- Si3H, freestanding sheet, chlorine replacing the outermost hydrogen: DFT (PBE) conduction band minimum below the vacuum level 4.77 eV
- Pt3S3TeSe2, sheet: DFT (PBEsol) (remark: doubtful) conduction band minimum below the vacuum level 3.87 eV